DFT results

- AgCuGeS$_{3}$ (No. 8): SevenNet-l3i5 (machine-learned potential) incompressibility 62 GPa
- Ca$_{2}$GeZn (No. 225): GGA-PBEsol incompressibility 44 GPa
- Sn3CuNi2 (R-3c), on the lattice of Sn3CuAg2: GGA-PBEsol incompressibility 32 GPa
- ZrCo2As2 (P-3m1): MACE-MPA-0 (machine-learned potential) incompressibility 135 GPa
- Al$_{2}$C$_{2}$Cr$_{3}$Ta (No. 156): SevenNet-l3i5 (machine-learned potential) incompressibility 169 GPa
- LuS$_{2}$Sc$_{5}$Se$_{3}$Si (No. 8): PET-OMat-S (machine-learned potential) incompressibility 81 GPa
- Fe5PdPt6 (Immm): EAM (force field) incompressibility 229 GPa
- YInSe3 (R3m): rev-vdW-DF2 incompressibility 34 GPa
- CoRh$_{4}$Si$_{2}$ (No. 166): r²SCAN incompressibility 228 GPa
- HfSi6CGe6 (Cm): PET-OMAD-S (machine-learned potential) incompressibility 77 GPa
- Rh2Cd3 (P-3m1): GGA-PBEsol incompressibility 118 GPa
- Al$_{5}$Co$_{2}$Ni$_{2}$Rh (No. 99): SevenNet-l3i5 (machine-learned potential) incompressibility 175 GPa
- MgN$_{4}$Sc$_{2}$Si (No. 121): SevenNet-0 (machine-learned potential) incompressibility 155 GPa
- simple cubic Bi (Pm-3m): r²SCAN incompressibility 51 GPa [experiment: Bi (R-3m): bulk modulus 30.973 GPa (298 K, isothermal)]
- NbTiN (P4/nmm), on the lattice of NbCrN: GGA-PBEsol incompressibility 291 GPa
- AgAlLiS$_{4}$Sc (No. 82), in the LiAgAlGaS$_{4}$ lattice: PET-OMat-S (machine-learned potential) incompressibility 60 GPa
- CrHf$_{2}$N$_{4}$Nb (No. 12): MACE-MPA-0 (machine-learned potential) incompressibility 211 GPa
- Al$_{3}$Mg$_{2}$Rh (No. 166): PET-MAD-S 1.6 (machine-learned potential) incompressibility 87 GPa
- Li3Hg2In3Se8 (P-4): GGA-PBEsol incompressibility 37 GPa
- Cu$_{3}$Pd$_{2}$ (No. 139): PET-MAD-S 1.6 (machine-learned potential) incompressibility 153 GPa
- rock-salt OSr (No. 225): PET-OMat-S (machine-learned potential) incompressibility 84 GPa [experiment: bulk modulus 89 GPa]
- GeO$_{3}$Si (No. 13): GGA-PBEsol incompressibility 39 GPa
- CdHg$_{4}$S$_{5}$ (No. 82): vdW-DF2 incompressibility 41 GPa
- MgScSi6 (P4/mmm): GGA-PBEsol incompressibility 90 GPa